LiRu₂Si₂ (I4/mmm, #139) by DFT (PBE) → volume 16 Å³ per atom
delafossite AgScO₂ (R3̄m, #166) by r²SCAN+rVV10 → shear modulus of elasticity 38 GPa, Young's modulus of elasticity 105 GPa
EuYbPCl (R3̄m, #166) by r2SCAN meta-GGA → ρ 6.45 g/cc, energy relative to competing phases 15 meV/atom, cohesive energy 4.14 eV/atom, total density of states (TDOS) at EF 0.57 per eV per atom
Li₂MgS₂ (P4̄m2, #115) by r²SCANh → volume 18 Å³ per atom
UTaB4 (P6/mmm) by r2SCAN meta-GGA → volume 10 Å³ per atom
perovskite LuNiO₃ (Pnma, #62) by r2SCAN meta-GGA → shear modulus of elasticity 93 GPa, Young's modulus of elasticity 243 GPa
KAlSiS₄ (P4/nbm, #125) by r2SCAN meta-GGA → volume 26 Å³ per atom
Sr₃Sm₂Zr₄F₂₈ (I4̄2m, #121) by PBE0 (remark: 4f levels left out) → computed energy gap 9.2 eV